r2SCAN predicts that a dilute O impurity in N6Ti2W3 (P6322, hexagonal) has an E_sol(O_N) of -1.99 eV, a heat of solution of oxygen on the nitrogen sublattice at the solubility limit of 1.55 eV and a relaxation volume of O on the N site of 0.6 Å^3.